gas-phase ion-pair formation e⁻ + GeF4(py) → GeF3(py)⁺ + F⁻ + e⁻, py: pyridine
functional: PBE0-D3(BJ)//ωB97X-D3(BJ)
remark: not checked against measurements
thermochemical threshold energy at 0 K: 8.06 eV

CF<sub>2</sub>I⁺ + I + 2e⁻ channel in electron ionization of gaseous CF<sub>2</sub>I<sub>2</sub>
functional: ωB97M-V//ωB97X-D3(BJ)
thermochemical threshold energy at 0 K: 9.99 eV

gas-phase dissociative ionization e⁻ + SiH2(PMe3) → SiH2 + PMe3⁺ + 2 e⁻
functional: CCSD(T)//ωB97X-D3(BJ)
remark: not checked against measurements
thermochemical threshold energy at 0 K: 9.46 eV

gas-phase DEA reaction CCl<sub>2</sub>Br<sub>2</sub> + e⁻ → CClBr<sub>2</sub>⁻ + Cl
functional: PBE0-D3(BJ)//ωB97X-D3(BJ)
remark: not checked against measurements
thermochemical threshold energy at 0 K: 0.73 eV

loss of Cl⁻ from Zn(GeH<sub>3</sub>)Cl on gas-phase electron attachment to leave neutral Zn(GeH<sub>3</sub>)
functional: PBE0-D3(BJ)//ωB97X-D3(BJ)
remark: not checked against measurements
thermochemical threshold energy at 0 K: 0.95 eV

gas-phase dissociative ionization e⁻ + AlH2Me → AlH2⁺ + CH3 + 2 e⁻
functional: B2GP-PLYP-D3(BJ)//ωB97X-D3(BJ)
remark: not checked against measurements
thermochemical threshold energy at 0 K: 10.49 eV

gas-phase electron-impact dissociative ionization e + C<sub>5</sub>F<sub>10</sub>O → (CF<sub>3</sub>)<sub>2</sub>CFCO⁺ + CF<sub>3</sub> + 2e, parent molecule: perfluoro(3-methyl-2-butanone)
functional: ωB97M-V//ωB97X-D3(BJ)
thermochemical threshold energy at 0 K: 11.94 eV

gas-phase dissociative ionization e⁻ + SiPhCl3 → SiCl3 + Ph⁺ + 2 e⁻
functional: PBE0-D3(BJ)//ωB97X-D3(BJ)
remark: not checked against measurements
thermochemical threshold energy at 0 K: 12.46 eV

gas-phase dissociative electron attachment e⁻ + Hf(MeCp)2Me(OMe) → Hf(MeCp)2(OMe)⁻ + CH3
functional: B2GP-PLYP-D3(BJ)//ωB97X-D3(BJ)
remark: not checked against measurements
thermochemical threshold energy at 0 K: 2.67 eV

the gas-phase dissociative ionization e⁻ + W(O)Me2 → W(O)Me + CH3⁺ + 2 e⁻
functional: CCSD(T)//ωB97X-D3(BJ)
remark: not checked against measurements; a ground state's spin is unsure
thermochemical threshold energy at 0 K: 13.02 eV

the gas-phase dissociative electron attachment e⁻ + Ga(NHMe)3 → Ga(NHMe)2 + NHMe⁻
functional: r²SCAN-D4//ωB97X-D3(BJ)
remark: not checked against measurements
thermochemical threshold energy at 0 K: 2.93 eV

gas-phase dissociative ionization e⁻ + AsH2(tBu) → AsH(tBu) + H⁺ + 2 e⁻
functional: B2GP-PLYP-D3(BJ)//ωB97X-D3(BJ)
remark: not checked against measurements
thermochemical threshold energy at 0 K: 16.60 eV

the gas-phase ion-pair formation e⁻ + MoCpCl(CO)3 → MoCp(CO)3⁺ + Cl⁻ + e⁻
functional: B2GP-PLYP-D3(BJ)//ωB97X-D3(BJ)
remark: not checked against measurements
thermochemical threshold energy at 0 K: 6.96 eV

AsCl⁺ + F + 2e⁻ channel in electron ionization of gaseous AsFCl
functional: r²SCAN-D4//ωB97X-D3(BJ)
remark: not checked against measurements
thermochemical threshold energy at 0 K: 13.45 eV

gas-phase DEA reaction RuF(OH) + e⁻ → Ru(OH)⁻ + F
functional: B2GP-PLYP-D3(BJ)//ωB97X-D3(BJ)
remark: not checked against measurements; a ground state's spin is unsure
thermochemical threshold energy at 0 K: 4.14 eV

the gas-phase dissociative electron attachment e⁻ + GeH(OH)2 → Ge(OH)2⁻ + H
functional: PBE0-D3(BJ)//ωB97X-D3(BJ)
remark: not checked against measurements
thermochemical threshold energy at 0 K: 0.96 eV